Simulation summary

(100) PdCu3 surface (I4/mmm), film thickness 3.7 Å | r2SCAN+SOC (remark: doubtful: the k-mesh, or the interpolation on it, may be too coarse) | density of states N(E) averaged over approximately E_F ± 0.2 eV: 0.461 states/eV per atom
Co2ZnSi (Fm-3m), (110) surface, 7.9 Å film | vdW-DF3-opt2 | density of states N(E) averaged over approximately E_F ± 0.2 eV: 0.757 states/eV per atom
(110) IrGe surface (Pnma), film thickness 4.5 Å | DFT-PBEsol | density of states N(E) averaged over approximately E_F ± 0.2 eV: 0.780 states/eV per atom
(110) Ti4Nb4Rh surface (I4/mmm), film thickness 13.6 Å | HISS | density of states N(E) averaged over approximately E_F ± 0.2 eV: 0.984 states/eV per atom
BaMgAg (P4/nmm), (100) surface, 7.0 Å film | DFT-PBEsol (remark: doubtful) | density of states N(E) averaged over approximately E_F ± 0.2 eV: 0.867 states/eV per atom
Ga2Sn2Bi (I4/mmm), (101) surface, 3.8 Å film | DFT (LDA) | density of states N(E) averaged over approximately E_F ± 0.2 eV: 0.604 states/eV per atom
(110) Ca2LaCu surface (P4mm), film thickness 10.2 Å | DFT-r2SCAN | density of states N(E) averaged over approximately E_F ± 0.2 eV: 1.050 states/eV per atom
(100) CaMgPd surface (Pnma), film thickness 14.5 Å | DFT-HSE06 | density of states N(E) averaged over approximately E_F ± 0.2 eV: 0.350 states/eV per atom
CaPdGa2Ge (I4mm), (100) surface, 6.2 Å film | r2SCAN+SOC | density of states N(E) averaged over approximately E_F ± 0.2 eV: 0.467 states/eV per atom
NbRuNiAl (F-43m), (110) surface, 4.3 Å film | DFT-HSE06 | density of states N(E) averaged over approximately E_F ± 0.2 eV: 0.582 states/eV per atom
FeNi5 (P4/mmm), (101) surface, 11.9 Å film | DFT-HSE06 (remark: doubtful: the cells may be in different spin or electronic states, so their differences needn't come from the stated change) | density of states N(E) averaged over approximately E_F ± 0.2 eV: 0.322 states/eV per atom | spin polarization near the Fermi level: -30.85 %
Au4Cu5Zn, film with its surfaces parallel to the (100) planes, thickness ≈ 13 Å, indices referred to the ordered cell, Ag substituted for the outermost Au | DFT-r2SCAN | density of states N(E) averaged over approximately E_F ± 0.2 eV: 0.269 states/eV per atom
(100) PtAl3 surface (Pnma), film thickness 10.2 Å | r2SCAN+rVV10 (remark: doubtful) | density of states N(E) averaged over approximately E_F ± 0.2 eV: 0.318 states/eV per atom
(110) Pd5Ge surface (C2/m), film thickness 8.9 Å | DFT-PBEsol | density of states N(E) averaged over approximately E_F ± 0.2 eV: 0.725 states/eV per atom
Pd2Cu (I4/mmm) | DFT-HSE06 | density of states N(E) averaged over approximately E_F ± 0.2 eV: 0.441 states/eV per atom | average v_F: 6.915 10⁵ m/s
(311) Cu3Au-type PtCu3 surface, film thickness 6.6 Å | DFT-r2SCAN | density of states N(E) averaged over approximately E_F ± 0.2 eV: 0.363 states/eV per atom
BaAsF (Cmcm), (001) surface, 10.8 Å film | DFT-r2SCAN | density of states N(E) averaged over approximately E_F ± 0.2 eV: 0.170 states/eV per atom
Zr2TiVN4 (R3m), (11-20) surface, 4.6 Å film | DFT-HSE06 | density of states N(E) averaged over approximately E_F ± 0.2 eV: 0.434 states/eV per atom
TiCo2Al3 (P4/mmm) | DFT-HSE06 | density of states N(E) averaged over approximately E_F ± 0.2 eV: 0.337 states/eV per atom
Au3Cu2 (I4/mmm), (110) surface, 6.0 Å film | DFT-HSE06 | density of states N(E) averaged over approximately E_F ± 0.2 eV: 0.248 states/eV per atom
TaNb4Se2S2 (C2/m), (001) surface, 20.8 Å film | rev-vdW-DF2 | density of states N(E) averaged over approximately E_F ± 0.2 eV: 0.502 states/eV per atom
ZrTi3Nb3, film with its surfaces parallel to the (001) planes, thickness ≈ 15 Å, indices referred to the ordered cell, Ta substituted for the outermost Zr | DFT-PBEsol | density of states N(E) averaged over approximately E_F ± 0.2 eV: 1.413 states/eV per atom
RuPdO4, film with its surfaces parallel to the (010) planes, ~10 Å slab cut parallel to {110} of the tetragonal parent structure, with S occupying the outermost O sites | DFT-PBEsol | density of states N(E) averaged over approximately E_F ± 0.2 eV: 0.842 states/eV per atom
(001) SnGe2 surface (Cmcm), slab thickness 10.3 Å, H-passivated | DFT-r2SCAN | density of states N(E) averaged over approximately E_F ± 0.2 eV: 0.041 states/eV per atom
Ir3RhIn4 (I4/mmm), (100) surface, 9.1 Å film | DFT-HSE06 | density of states N(E) averaged over approximately E_F ± 0.2 eV: 0.336 states/eV per atom
V2Al3 (P4132), (001) surface, 6.6 Å film | DFT-HSE06 | density of states N(E) averaged over approximately E_F ± 0.2 eV: 0.605 states/eV per atom
WSi2C3, film with its surfaces parallel to the (010) planes, around 14 Å in thickness, indices relative to the ordered structure's axes | DFT-r2SCAN | density of states N(E) averaged over approximately E_F ± 0.2 eV: 0.262 states/eV per atom
(100) YTe2 surface (P4/nmm), film thickness 19.7 Å | DFT-r2SCAN (remark: doubtful) | density of states N(E) averaged over approximately E_F ± 0.2 eV: 0.232 states/eV per atom
Sc2RuZn2 (I4/mmm), (101) surface, 12.6 Å film | r2SCAN+SOC (remark: doubtful) | density of states N(E) averaged over approximately E_F ± 0.2 eV: 0.405 states/eV per atom
(101) MgZr4Rh5 surface (P4/mmm), film thickness 12.7 Å | DFT-HSE06 | density of states N(E) averaged over approximately E_F ± 0.2 eV: 0.519 states/eV per atom
Ca5Au4In (P4/mmm) | DFT-PBEsol | density of states N(E) averaged over approximately E_F ± 0.2 eV: 0.592 states/eV per atom | G_VRH: 22.71 GPa | polycrystalline Young's modulus (Hill): 59.59 GPa | C11: 71.16 GPa | C12: 45.45 GPa | C13: 42.22 GPa
(110) MgNi2Al surface (P4/mmm), film thickness 4.1 Å | DFT-PBEsol | density of states N(E) averaged over approximately E_F ± 0.2 eV: 0.768 states/eV per atom